DFT results

| Formula | Space group | System | Functional | Remark | Result | lab value |
|---|---|---|---|---|---|---|
| LiAgB2 | P-6m2 | under 6 GPa | DFT-PBE | - | density of states within about 0.2 eV of the Fermi level 0.146 states/eV per atom | - |
| ordered Hf0.25Zr0.75Si0.75Ge0.25 | Pm | - | MACE-MPA-0 (machine-learned potential) | without LO-TO splitting | top optical phonon 352 cm-1 | - |
| SnSiGe2 | P63mc | +1.6% biaxial strain in the (0001) plane, other dimensions held | MACE-MPA-0 (machine-learned potential) | - | energy relative to the unstrained cell 5.573 meV/atom; mean in-plane stress, positive in tension 2.087 GPa | - |
| ordered AlP0.5Sb0.5 | P-4m2 | - | PET-OMat-S (machine-learned potential) | - | shear modulus (Hill average) 35.11 GPa; Young's modulus (Hill average) 88.78 GPa; elastic constant C11 119.6 GPa; elastic constant C12 23.41 GPa; elastic constant C13 45.37 GPa; elastic constant C33 97.09 GPa | - |
| ordered NiSi0.25Ge0.75 | Pmn21 | under uniaxial strain of +1% in the [001] direction | DFT (LDA) | - | lattice constant a 3.348 Å; lattice constant b 10.47 Å; lattice constant c 5.693 Å; density 7.996 g/cm³; mean distance to the nearest neighbour 2.287 Å; shortest distance from Ni to its first shell of neighbours 2.242 Å | - |
| Mn5Fe5B4Si2 | Cm | under biaxial strain of -3% in the (001) plane | DFT-PBEsol | - | net moment 0.89 μB/atom | - |
| ordered GaP0.5As0.5 | Cm | under biaxial strain of -1% in the (100) plane | GW (G0W0@PBE) | - | computed band gap 1.84 eV | unstrained GaP0.5As0.5 (alloy, F-43m): band gap = 2.05 eV |
| Sr2Hf2SiCl5 | Immm | under biaxial strain of +1% in the (010) plane | DFT-PBE | - | density of states within about 0.2 eV of the Fermi level 0.260 states/eV per atom | - |
| ZrNbWC3 | P3m1 | - | DFT-r2SCAN | - | density 9.764 g/cm³; mean distance to the nearest neighbour 2.235 Å; lattice constant a 3.191 Å; lattice constant c 7.794 Å; mean distance from the Zr site to its 6 nearest neighbours 2.315 Å | - |
| CaSO4 | F-43m | under uniaxial strain of -0.5% in the [001] direction | DFT-PBEsol | - | energy relative to the unstrained cell 0.028 meV/atom; uniaxial stress, positive in tension -0.039 GPa | - |
| Co3Pd2Ni3 | Pm | +2% biaxial strain in the (001) plane | DFT-PBEsol | - | density of states within about 0.2 eV of the Fermi level 1.308 states/eV per atom; spin polarisation near the Fermi level -75.44 %; largest spin moment on one atom 1.912 μB | - |
| CuHP2O6 | R32 | - | PBE+D3(BJ) | - | volume 7.4 Å³/atom | - |
| Cs2HgF4 | I4/mmm | under biaxial strain of +1.5% in the (001) plane | DFT-PBE | - | computed smallest direct gap 3.654 eV | - |
| h-BN | P63/mmc | -2.4% uniaxial strain along [0001], other dimensions held | PBE0@PBE | - | computed band gap 5.33 eV | unstrained BN (hexagonal, P63/mmc): band gap = 5.96 eV (indirect) |
| AlBN2 | Amm2 | under 3 GPa | GLLB-SC | - | mean electron mass 0.49 m_e | - |
| defect chalcopyrite HgAl2Se4 | I-4 | at 2 GPa | optB88-vdW | - | mean electron mass 0.17 m_e | - |